Calculated properties

r2SCAN meta-GGA run on monoclinic Al5 Cu4 Ni1 (space group C2/m, No. 12) finished: cell volume per atom = 13 A^3/atom
r²SCAN, against HSE06's band edges run on NdIO5 (space group C2/c), Cl on O's site (remark: 4f levels left out) finished: donor depth below E_c = 1.19 eV, defect acceptor level above the valence band edge = 1.87 eV, ionization energy of the deepest defect level, measured from the nearer band edge = 1.19 eV
r2SCAN meta-GGA run on triclinic Al2 Fe3 Mn4 (space group P-1, No. 2) finished: cell volume per atom = 13 A^3/atom
r2SCAN meta-GGA run on orthorhombic As2 Ba2 Mg1 (space group Ibam, No. 72) finished: magnetic moment = 0.0 μB per atom
HSE06 hybrid DFT run on orthorhombic Be1 Ca2 P2 (space group Cmc21, No. 36) finished: cell volume per atom = 21 A^3/atom
HSE06 hybrid DFT run on orthorhombic Ge1 N4 Sn1 Zn2 (space group Pmn21, No. 31) finished: heat of formation = -0.1 eV atom⁻¹
HSE06 hybrid DFT run on M-neodymium orthotantalate (remark: 4f levels left out) finished: computed smallest direct band-gap energy E_g,dir = 5.87 eV
the study of doping limits (r²SCAN+rVV10, against HSE06's band edges) run on tetragonal Ag1 In3 Sb2 Te2 (space group P-4m2, No. 115) finished: n-type doping limit below the conduction band minimum = -0.27 eV, p-type pinning energy relative to the VBM = 0.18 eV, doping limit (lesser of n-type and p-type) = -0.27 eV
r²SCAN+rVV10 run on hexagonal ZnTe (zinc telluride) (space group P63mc, No. 186), (11-20) slab finished: surface energy γ = 0.4 J m⁻²; vs observed: ZnTe (F-43m): surface energy 0.56 J/m² ((110) face, fracture energy, fracture experiments)
r²SCAN+rVV10 run on hexagonal B1 Ba1 F1 O3 Zn1 (space group P-6, No. 174) finished: mass per unit volume = 4.95 g/cm³, E_hull (compound itself excluded from the hull) = 8 meV per atom, cohesive energy (E_coh) = 5.66 eV atom⁻¹
r2SCAN meta-GGA run on orthorhombic Ni4 Sc5 Si6 (space group Immm, No. 71) finished: magnetic moment = 0.0 μB per atom
HSE06+D3 run on stannite CuZn2InS4 finished: computed VBM–CBM gap = 2.2 eV
r2SCAN meta-GGA run on hexagonal Ba1 Pt1 Zn1 (space group P63/mmc, No. 194), (20-23) slab finished: surface energy γ = 0.7 J m⁻²
DFT-LDA run on magnesium aluminium oxide spinel finished: heat of formation = -3.3 eV atom⁻¹; vs observed: formation enthalpy -2288 kJ/mol (spinel, 298 K)
r²SCAN+rVV10 run on orthorhombic Cd1 Mg4 Se5 (space group Cmc21, No. 36) finished: mass per unit volume = 3.79 g/cm³, E_hull (compound itself excluded from the hull) = 16 meV per atom, cohesive energy (E_coh) = 3.52 eV atom⁻¹
r2SCAN meta-GGA run on tetragonal B2 Ta2 Ti1 (space group P4/mbm, No. 127), (2 0 1) slab finished: r2SCAN E_ads(CH4, molecular) = -0.18 eV
r2SCAN meta-GGA run on orthorhombic Fe4 Mn1 (space group Fmmm, No. 69) finished: heat of formation = 0.1 eV atom⁻¹
r2SCAN meta-GGA run on Fe13Ge2 (space group C2/m), (310) surface finished: surface energy γ = 2.3 J m⁻²
r²SCAN+rVV10 run on LiMn2I6 (space group P-31m) finished: cell volume per atom = 32 A^3/atom
HSE06+D3 run on trigonal Bi2 Se5 Sr2 (space group P-3m1, No. 164) finished: cell volume per atom = 28 A^3/atom
an optimally tuned hybrid (PBE-based, with a spin-orbit correction) run on orthorhombic Ga1 O6 Y3 (space group Cmc21, No. 36) finished: computed E_g,dir − E_g,fund (OT hybrid functional) = 0.12 eV
HSE06+D3 run on HgZnS2 (space group R3m) finished: magnetic moment = 0.0 μB per atom
r2SCAN meta-GGA run on tetragonal Cu12 Ga3 Ge1 (space group P4/mmm, No. 123) finished: heat of formation = -0.1 eV atom⁻¹
r²SCAN+rVV10 run on trigonal Hg2 Sb3 (space group P-31m, No. 162) finished: magnetic moment = 0.0 μB per atom